{"compound": "(-111) facet of monoclinic HfO2 bearing 2.3 terminal and 2.3 bridging hydroxyl (OH) groups per square nanometer", "system": "bis(cyclopentadienyl)ruthenium adsorbed, 10 Pa gas pressure, 1.31 nm² cell", "method": "transition-state theory on ωB97M-V//r²SCAN+rVV10", "remark": "not checked against measurements; the reference surface relaxed to a lower form", "log10 of the equilibrium fractional coverage by the intact molecule, ignoring reactions (250 °C)": -4.5}
{"compound": "bare TiN(100) surface", "system": "dicarbonyl(cyclopentadienyl)(ethyl)ruthenium adsorbed on a full inhibitor layer of acetic acid (bound by AcOH → C2H3O2* + ½ H2; 5.6 per nm²), less one molecule per cell,, 10 Pa gas pressure, 1.78 nm² cell", "method": "transition-state theory on rev-vdW-DF2//r²SCAN+rVV10", "remark": "not checked against measurements; with estimated vibrations", "log10 of the equilibrium fractional coverage by the intact molecule, ignoring reactions (250 °C)": -4.9}
{"compound": "bare W(110)", "system": "tetrakis(dimethylamido)hafnium adsorbed on a full inhibitor layer of aniline (bound by aniline → C6H6N* + ½ H2; 2.7 per nm²), 1.48 nm² cell, gas at 10 Pa", "method": "transition-state theory on rev-vdW-DF2//r²SCAN+rVV10", "remark": "not checked against measurements; with estimated vibrations", "log10 of the equilibrium fractional coverage by the intact molecule, ignoring reactions (250 °C)": -8.2}
{"compound": "clean (0001) facet of Ru", "system": "dimethylbis(methylcyclopentadienyl)hafnium adsorbed on a full inhibitor layer of aniline (bound by aniline → C6H6N* + ½ H2; 1.9 per nm²), less one molecule per cell,, 10 Pa gas pressure, 1.57 nm² cell", "method": "transition-state theory on optB88-vdW//r²SCAN+rVV10", "remark": "not checked against measurements; with estimated vibrations", "log10 of the equilibrium fractional coverage by the intact molecule, ignoring reactions (250 °C)": -0.2}
{"compound": "amorphous RuO2 film on Ru(0001) bearing 3.8 OH/nm² (model of the native oxide on Ru)", "system": "tricarbonyl(trimethylenemethane)ruthenium adsorbed on a full inhibitor layer of pyridine (bound by pyridine → pyridine*; 1.9 per nm²), 10 Pa gas pressure, 1.57 nm² cell", "method": "transition-state theory on optB88-vdW//r²SCAN+rVV10", "remark": "not checked against measurements; its electronic state is in doubt; one patch of a glass that a learned potential made; the reference layer relaxed to a lower form; with estimated vibrations", "log10 of the equilibrium fractional coverage by the intact molecule, ignoring reactions (250 °C)": -2.9}
{"compound": "methylated amorphous SiO2 with 2.8 Si-CH3/nm² and 1.4 OH/nm² (model of SiOCH)", "system": "bis(N,N'-diisopropylacetamidinato)manganese adsorbed on a full inhibitor layer of (dimethylamino)trimethylsilane (bound by SiMe3(NMe2) + H* → SiC3H9* + C2H7N; 0.7 per nm²), 10 Pa gas pressure, 1.45 nm² cell", "method": "transition-state theory on rev-vdW-DF2//r²SCAN+rVV10", "remark": "not checked against measurements; one patch of a glass that a learned potential made; the slab may have a lower form; with estimated vibrations", "log10 of the equilibrium fractional coverage by the intact molecule, ignoring reactions (250 °C)": -8.2}
{"compound": "NH2/H-terminated Si(100)-(2×1) (one of each per dimer, all NH2 on the same side of the dimer row)", "system": "MoCl5 adsorbed on a full inhibitor layer of butanethiol (bound by BuSH + NH2* → C4H9S* + NH3; 3.4 per nm²), less one molecule per cell,, 10 Pa gas pressure, 1.18 nm² cell", "method": "transition-state theory on HSE06-D3(BJ)//r²SCAN+rVV10", "remark": "not checked against measurements; with estimated vibrations", "log10 of the equilibrium fractional coverage by the intact molecule, ignoring reactions (400 °C)": -5.1}
{"compound": "bare Cu(111)", "system": "bis(diethylamino)silane adsorbed on a full inhibitor layer of aniline (bound by aniline → C6H6N* + ½ H2; 5.4 per nm²), 1.48 nm² cell, gas at 10 Pa", "method": "transition-state theory on rev-vdW-DF2//r²SCAN+rVV10", "remark": "not checked against measurements; with estimated vibrations", "log10 of the equilibrium fractional coverage by the intact molecule, ignoring reactions (250 °C)": -10.9}